Calculated properties

r²SCAN run on InAlP2 (P-4m2) with 1.56% O substitution for P (3.4×10²⁰ cm⁻³), ordered alloy, periodic array of neutral dopants, at the undoped r2SCAN lattice, site symmetry mm2 (remark: not checked against measurements) finished: average O nearest-neighbor distance = 2.342 angstrom, shortest bond length around O = 1.793 angstrom, d_max(O–NN) = 2.891 angstrom, magnitude of the O off-centring from the lattice site = 0.67 angstrom, net magnetisation per impurity atom = 1 Bohr magnetons, ⟨d_NN⟩ of the replaced atom in the pure host = 2.463 angstrom